Calculated properties

Fr3OI (space group P6_3/mmc, #194) by DFT-r2SCAN => CBM effective mass 0.27 m_e
Heusler HfPd2Sn (space group Fm-3m, #225), under biaxial strain of -1.6% in the (001) plane by DFT-HSE06 (remark: without LO-TO splitting) => top zone-centre optical mode 149 cm^-1
Ti2TaN3 (space group Immm, #71) by DFT-r2SCAN => D(E) averaged from about 0.2 eV below to about 0.2 eV above E_F 0.411 states/eV per atom, isotropically averaged Drude plasma energy 8.668 eV, ⟨ρλ⟩ (orientational average) 5.432 10⁻¹⁶ Ω m²
Sc2InF7 (space group Cmmm) by SG4 => CBM effective mass 2.45 m_e
Sr2AuSb (space group Fm-3m, #225) by PBEsol+D3 => volume per atom 29 Å^3/atom
aluminum monoxycarbide (space group R-3m, #166) by PET-OMat-S (machine-learned potential) => elastic stiffness constant C44 100.8 GPa, Poisson's ratio (Voigt–Reuss–Hill average) 0.235, longitudinal sound speed in the polycrystalline material 10.06 km s⁻¹, shear sound speed (polycrystalline) 5.925 km s⁻¹, elastic-constant Debye temperature T_D 902.9 K
SnSi5 (space group Imm2) by PET-OMAD-S (machine-learned potential) => volume per atom 22 Å^3/atom
Zr3Cu4Ge2 (space group P-62m, #189) by DFT-HSE06 => enthalpy of formation -0.5 eV/atom